DFT results

Nb7Co6 mu phase, +1.5% biaxial strain in the (0001) plane by PET-OMat-S (machine-learned potential) -> atomic volume 14.7 Å^3/atom
Au2CuInSn [P3m1], -3% biaxial strain in the (11-20) plane by r2SCAN meta-GGA -> atomic volume 19.6 Å^3/atom
GeNiSi [F-43m], +2% biaxial strain in the (001) plane by PET-MAD-S 1.6 (machine-learned potential) -> energy difference ΔE with respect to the unstrained lattice 6.732 meV per atom, mean in-plane stress σ_∥ (positive = tensile) 3.741 GPa
copper antimony diselenide [P3m1] by DFT (PBE) -> theoretical band gap 0.00 eV [observed: CuSbSe2 (Pnma): optical gap 1.05 eV]
ZrPtSe4 [P-3m1] by WC -> mean density of states in a window of roughly ±0.2 eV centred on E_F 0.182 states/eV per atom
Re2WMoO12 [P4mm] by DFT (PBEsol) -> cell length a 5.347 angstrom, c-axis length 7.569 angstrom, ρ 6.477 g cm⁻³
ScLiF4 [R-3m] by PET-MAD-S 1.6+D3(BJ) (machine-learned potential) -> lowest q = 0 optical phonon frequency ν_opt (minus sign if imaginary) -76.79 cm^-1
MnFe [P4/mmm], +1.6% uniaxial strain along [001] by MEAM (force field) (remark: without LO-TO splitting) -> maximum zone-center phonon frequency (no LO-TO splitting) 209 cm^-1